Calculated properties

r²SCAN+rVV10 predicts that HNEt2 adsorbed on α-cristobalite SiO2(101) with 4.9 single silanols per nm² (coverage 0.61 per nm², reacted: C4H12N (with H from the surface, unbound)) (remark: this method missed its lab check; other products may be lower) has a reactive adsorption energy from the gas (negative if exothermic) of -1.07 eV. ωB97M-V//r²SCAN+rVV10 gives CH2 adsorbate on Si(111) with a complete Si–H termination layer (coverage 0.87 per nm², reacted: CH3 (with H from the surface, on Si)) (remark: not checked against measurements) a reactive adsorption energy from the gas (negative if exothermic) of -5.04 eV.